* bare Ir(111), F atom (bonded to Ir of the surface; one of 2 alike) of reacted NF3 (split into FN (on Ir) and 2 × F (on Ir)), coverage 0.98 per nm²: RPBE ΔSCF on r2SCAN+rVV10 geometries (remark: its lab check passed, but had no case like this; other products may be lower) core-level F 1s binding energy (from the Fermi level, calibrated to one measured line) 681.86 eV
* the gas-phase dissociation HOBr⁺ → BrO + H⁺: ωB97M-V//ωB97X-D3(BJ) (remark: not checked against measurements) dissociation energy at 0 K 7.09 eV
* amorphous InGaZnO4 of low density (4.75 g/cm³), H atom (neighbours Ga at 1.61 Å (which has 3 O), Zn at 1.74 Å (3 O); nearest O at 2.77 and 2.81 Å) at an O vacancy holding one H (charge 0; as H on metal; the missing O was bonded to 1 Ga and 3 Zn; nearest metals Ga at 1.6 Å, Zn at 1.8 Å, Zn at 2.2 Å, Zn at 3.7 Å and Zn at 3.8 Å): LAK on r2SCAN geometries (remark: a learned potential made the glass; this form is never the stable one in HSE06) net s spin on the atom (in its PAW sphere) 0.001 electrons
* reaction Ti(C₆H₆)₂(g) + 2/3 Si₃H₈(g) → TiSi₂(s) + 2 C₆H₆(g) + 8/3 H₂(g), per Ti(C₆H₆)₂ consumed: CCSD(T) with measured sublimation enthalpies and rev-vdW-DF2's formation energy of the solid reaction enthalpy at 298 K -2.22 eV
* aminated monoclinic HfO2(001), with 3.8 bridging NH2 and 3.8 bridging OH per nm², recoil ejection of OH from the surface, kick along the outward normal to the group OH as a whole, which has 2 O-Hf bonds to the surface and whose O lies 1.69 Å below the highest atom, 1.06 nm² cell at 0 K, one trajectory after a recoil of 8.422 eV: r2SCAN molecular dynamics kinetic energy of the OH along the normal (at 51.53 fs) 1.91 eV, kinetic energy of the OH along the normal (at 63.35 fs) 1.63 eV, kinetic energy of the OH along the normal (at 75.2 fs) 1.46 eV
* OH-covered SiO₂ (101) surface (α-cristobalite model) with 4.9 (Si-O)3Si-OH groups per nm², etch step (*O)3Si(OH) + HCl(g) → (*O)3SiCl + H2O(g) (HCl replacing OH), 1.63 nm² cell: ωB97M-V//r2SCAN+rVV10 with a CCSD(T) cluster correction (remark: r2SCAN+rVV10 missed its lab check on barriers) activation barrier (from the adsorbed state) 0.97 eV, transition-state energy (relative to the separated reactants) 0.66 eV, reverse barrier (from the adsorbed products) 0.70 eV, overall barrier (largest rise from any state to a later one, desorption included) 1.00 eV
* fluorosilicate glass (SiOF) with 7% F (modelled as Si36F8O68), one NH3 molecule, at one cell's bottleneck, in a ring of 8 Si and 8 O atoms, centred 1.71 Å from the nearest atom of the undisturbed glass, closest contact H to O 2.15 Å: transition-state theory on r2SCAN+rVV10 (remark: not checked against measurements; the glass is a bond-switching model; a lower path may be missing; uncertain by an order of magnitude or more; a real film may be far more permeable) log10 of the permeability in mol/(m s Pa) (that cell's, dilute gas, 200 °C) -21.4, log10 of the permeability in mol/(m s Pa) (that cell's, dilute gas, 400 °C) -19.6, log10 of the permeability in mol/(m s Pa) (that cell's, dilute gas, 900 °C) -17.6
* clean Mo(110) surface, MoOCl4 adsorbed on a full inhibitor layer of butanethiol (bound by BuSH → C4H9S* + ½ H2; 5.9 per nm²), 1.54 nm² cell: transition-state theory on rev-vdW-DF2//r2SCAN+rVV10 (remark: not checked against measurements; each molecule is taken to wait as the bound ion; it binds more strongly between the inhibitors; the adsorbed precursor is ionized, so this holds only at about one per cell; with estimated vibrations) Arrhenius activation energy of molecular desorption (400 °C) 1.49 eV, log10 of the rate constant of molecular desorption in s⁻¹ (250 °C) 2.2, log10 of the rate constant of molecular desorption in s⁻¹ (400 °C) 5.4, log10 of the rate constant of molecular desorption in s⁻¹ (550 °C) 7.4
* clean Ru(0001) surface, reaction Hf(OiPr)4 → C12H27HfO4* + H* (by C-H scission; Hf(OiPr)4 = tetraisopropoxohafnium) at a full inhibitor layer of (dimethylamino)trimethylsilane (bound by SiMe3(NMe2) → SiC5H14N* + ½ H2; 1.9 per nm²), less one molecule per cell,, 1.57 nm² cell, gas at 10 Pa: transition-state theory on r2SCAN+rVV10 (remark: not checked against measurements; assumes that the H is carried off; with estimated vibrations) log10 of the net rate per site in s⁻¹, ignoring competing reactions (150 °C) 2.6, log10 of the net rate per site in s⁻¹, ignoring competing reactions (250 °C) 3.9, log10 of the net rate per site in s⁻¹, ignoring competing reactions (350 °C) 4.0
* the aqueous cleavage of the Si-Si bond of Si(SiH3)(PH2)(OH)-SiH3 (a cluster model of silicon with phosphorus) by F⁻, 3 further explicit waters, etchant at 1 mol/L, an alternative to the lowest path found, associative path: ωB97M-V/C-PCM//B3LYP-D4 (remark: this method missed its lab check) Gibbs energy barrier at 25 °C (largest rise from the reactants or any minimum reached first) 57.6 kJ/mol
* Zn adatom overlayer on Co(0001), 0.85 nm² cell: optB88-vdW//rev-vdW-DF2 (remark: not checked against measurements) mean adsorption energy per adsorbate (negative if bound) (1.2 per nm²) -1.36 eV, mean adsorption energy per adsorbate (negative if bound) (11.8 per nm²) -1.49 eV, mean adsorption energy per adsorbate (negative if bound) (14.1 per nm²) -1.51 eV, mean adsorption energy per adsorbate (negative if bound) (16.5 per nm²) -1.48 eV, mean adsorption energy per adsorbate (negative if bound) (18.8 per nm²) -1.47 eV
* wurtzite GaN in P63mc, Si on N's site, charge -1, no free-carrier scattering, 1e20 defects/cm³, averaged over directions: PBEsol (partly with r2SCAN force constants) + T-matrix and Boltzmann transport (remark: the same calculation in r2SCAN missed its lab check on dopants that give free carriers; the defect's scattering is probably a little low; the change in the bonds probably reaches beyond the atoms calculated) lattice thermal conductivity at 200 K 172 W/(m K), lattice thermal conductivity at 400 K 90.5 W/(m K), lattice thermal conductivity at 600 K 63.7 W/(m K)
* the gas-phase reaction AlCl2(OCH2CF3) → AlCl2 + OCH2CF3: a collision-limit estimate on r2SCAN-D4//PBE0-D3(BJ) (remark: not checked against measurements) log10 of an upper bound on the high-pressure rate constant in s⁻¹ (200 °C) -31.2, log10 of an upper bound on the high-pressure rate constant in s⁻¹ (300 °C) -22.3, log10 of an upper bound on the high-pressure rate constant in s⁻¹ (400 °C) -16.0
* aqueous cleavage of the Si-H bond of Si(OSiH3)3-H (a cluster model of silicon's native oxide) by water (helped by HF), 3 further explicit waters, etchant at 1 mol/L, an alternative to the lowest path found, associative path: PBE0-D3(BJ)/SMD//B3LYP-D4 (remark: this method missed its lab check) Gibbs energy barrier at 25 °C (largest rise from the reactants or any minimum reached first) 124.9 kJ/mol
* L12 CuAu₃: TASK (remark: not checked against measurements) ballistic conductance per area (across the (001) plane) 0.744 ×10¹⁵ S/m², ballistic conductance per area (across the (110) plane) 0.785 ×10¹⁵ S/m², ballistic conductance per area (across the (111) plane) 0.766 ×10¹⁵ S/m², ballistic conductance per area (mean over all planes) 0.765 ×10¹⁵ S/m²
* La3Ta2N6 in I4/mmm, r2SCAN structure: DFT (PBEsol) product ρλ of resistivity and mean free path (constant mean free path, along a) 24.7 ×10⁻¹⁶ Ω m², product ρλ of resistivity and mean free path (constant mean free path, along c) 327 ×10⁻¹⁶ Ω m², product ρλ of resistivity and mean free path (constant mean free path, from the conductivity's mean over directions) 35.7 ×10⁻¹⁶ Ω m²